Simulation summary

A neutral S vacancy (3-fold site) in trigonal Bi$_{4}$As$_{2}$S$_{3}$ in No. 164 (36-atom supercell, referenced to the pure elements) was studied in optB88-vdW, where its defect formation energy equals 1.52 eV.